Within HSE06+D3(BJ), C20H14F4O4 (space group P-1) (at 0.5 GPa) is found to have a calculated smallest direct gap of 3.553 eV.
When unstrained Bi2O3 (β, tetragonal, P-421c) is measured, the band gap is 2.58 eV. Within evGW0@PBEsol, ε-bismuth trioxide (space group Pccn) (-1% uniaxial strain along [100]) is found to have a calculated smallest direct gap of 3.202 eV and a median energy of the optical transitions of 6.940 eV.
Ca4Zr3TiO12 (space group P4/mmm) (at 2 GPa) was studied in r2SCAN, where its calculated smallest direct gap equals 2.488 eV.
As measured, Mg2SiO4 (forsterite, Pnma) at ambient pressure has a band gap of 8.7 eV (300 K, normal-incidence specular reflectance). wadsleyite (Mg2SiO4) (space group Imma) (at 10 GPa) was studied in r2SCAN, where its calculated smallest direct gap equals 5.931 eV.
monoclinic ordered Hg0.5Zn0.5Se (space group Cm) was studied in HSE12, where its calculated smallest direct gap equals 1.047 eV.
InGa5AsSb5 (space group P3m1) was studied in HSE06, where its calculated smallest direct gap equals 0.613 eV.
Within HSE06, rhombohedral NbVRu3Ge2 (space group R3m) is found to have a calculated smallest direct gap of 1.440 eV.
orthorhombic LaYAl2O6 (space group Imm2) (+1.6% uniaxial strain along [100]) was studied in HSE06@PBE, where its calculated smallest direct gap equals 5.971 eV.
Within PBEsol, monoclinic FrNa2LiCu2P2 (space group C2/m) (at 1 GPa) is found to have a calculated smallest direct gap of 0.441 eV.
triclinic C42F28 (space group P-1) was studied in r2SCANh, where its calculated smallest direct gap equals 2.000 eV.
Experiment gives Mg2GeO4 (spinel, Fd-3m) an optical gap of 5.1 eV (film, spectroscopic ellipsometry). Within HSE06, tetragonal magnesium orthogermanate (Mg2GeO4) (space group I4/mmm) (at 16 GPa) is found to have a calculated smallest direct gap of 5.726 eV and a hole mass (harmonic mean over directions) of 1.137 m_e.
Within WC, kesterite-type copper zinc tin sulfide is found to have a calculated smallest direct gap of 0.416 eV.
Bi2WO6 (space group Aea2) (-1% biaxial strain in the (100) plane) was studied in DD-RSH-CAM, where its calculated smallest direct gap equals 4.075 eV.
Within HSE06+D3, monoclinic C6H18Si2Te (space group C2/c) is found to have a calculated smallest direct gap of 5.087 eV.
Mg2Sn5ZnO8 (space group P4mm) was studied in HSE06, where its calculated smallest direct gap equals 1.746 eV.
orthorhombic Ca8BiPTe4Br2 (space group C222) was studied in PBEsol, where its calculated smallest direct gap equals 0.545 eV.
Within HSE06, rhombohedral IrInF6 (space group R-3m) is found to have a calculated smallest direct gap of 3.959 eV.
Within B3LYP, monoclinic C4H7BrClNS2 (space group Cc) (at 2 GPa) is found to have a calculated smallest direct gap of 3.948 eV.
Within GW (G0W0@r2SCAN), C4H10N12O8 (space group C2/c) (at 1.5 GPa) is found to have a calculated smallest direct gap of 6.190 eV.
C10H12N2 (space group P-1) was studied in rVV10, where its calculated smallest direct gap equals 2.993 eV.
Within HSE06+D3, rhombohedral NbSeSH (space group R3m) (-4.5% uniaxial strain along [11-20]) is found to have a calculated smallest direct gap of 3.010 eV, a hole mass (harmonic mean over directions) of 0.629 m_e, an energy relative to the unstrained cell of 24.17 meV/atom and a uniaxial stress, positive in tension of -11.36 GPa.
When unstrained Al2SiO5 (kyanite, P-1) is measured, the band gap is 9.4 eV (300 K, normal-incidence specular reflectance). Within PBEsol, kyanite (Al2SiO5) (space group P-1) (-2.4% uniaxial strain along [100], other dimensions held) is found to have a calculated smallest direct gap of 5.877 eV.
cubic SnTiF6 (space group Fm-3m) was studied in r2SCAN+SOC, where its calculated smallest direct gap equals 2.726 eV.
Within HSE06, rhombohedral Au2AlInO4 (space group R-3m) (on the lattice of Au2AlGaO4) is found to have a calculated smallest direct gap of 2.462 eV.
cubic NaSrPbNbO6 (space group F-43m) was studied in rev-vdW-DF2, where its calculated smallest direct gap equals 2.007 eV.
Within LDA, orthorhombic selenium(IV) oxide (SeO2) (space group Pmc2_1) (-1.5% biaxial strain in the (100) plane) is found to have a calculated smallest direct gap of 3.825 eV.
Within WC, orthorhombic PbGa2Se2Te2 (space group Cccm) (on the lattice of BaGa2Se2Te2) is found to have a calculated smallest direct gap of 1.194 eV.
tetragonal BaBiSe2F (space group P4/nmm) (+1% uniaxial strain along [110]) was studied in HSE06, where its calculated smallest direct gap equals 1.104 eV, its energy relative to the unstrained cell equals 0.664 meV/atom and its uniaxial stress, positive in tension equals 0.837 GPa.
cubic Ti6Ga2Se (space group Fm-3m) was studied in HISS+SOC (remark: doubtful: the gap is so narrow that the bands may be crossed or inverted), where its calculated smallest direct gap equals 0.034 eV.
cubic Rb2InBiBr6 (space group Fm-3m) (on the lattice of Rb2InBiI6) was studied in M06-2X, where its calculated smallest direct gap equals 4.554 eV and its median energy of the optical transitions equals 7.708 eV.
Measurements on unstrained ZrS3 (ZrSe3 type, P21/m) find a smallest direct gap of 2.57 eV (single crystal, E perpendicular to b, optical absorption). Within MN12-SX, orthorhombic zirconium trisulphide (ZrS3) (space group Cmcm) (+1% uniaxial strain along [001]) is found to have a calculated smallest direct gap of 2.079 eV.
trigonal RaAs2O6 (space group P-31m) was studied in B1WC, where its calculated smallest direct gap equals 5.322 eV.